Computed values

A neutral Cu-on-Pd antisite in Pd2CuIn in P4/mmm (32-atom cell) was studied in DFT-PBEsol, where its DOS within ~0.4 eV of EF equals 0.264 states/eV per atom.